Simulation summary

According to r²SCAN shifted to the HSE06 gap, AgRuTeO6 (space group P-31c) has an index of refraction at 589 nm for light polarized perpendicular to the c-axis of 2.43 and a refractive index n in the crystallographic c direction at λ = 589 nm of 2.20.
At the r²SCAN+rVV10 shifted to the HSE06 gap level, Cs2AcBiS4 (space group P2/m) shows a refractive index at 589 nm normal to the ab plane of 2.45, a n (E ∥ a, λ = 589 nm) of 2.59 and a refractive index at 589 nm for light polarized along b of 2.67.
At the r²SCAN+U shifted to the HSE06 gap level, CuHg2NiF8 (space group P-1) shows a refractive index at 589 nm in a direction 45° from the b axis of 1.68, an index of refraction at 589 nm for light polarized 26° from the c-axis of 1.75 and a refractive index at 589 nm in a direction 46° from the b axis of 1.77.
At the r²SCAN shifted to the HSE06 gap with spin–orbit coupling level, BiGeSbO6 (space group P-31c) shows an index of refraction at 589 nm for light polarized perpendicular to the c-axis of 2.21 and a refractive index n in the crystallographic c direction at λ = 589 nm of 2.23.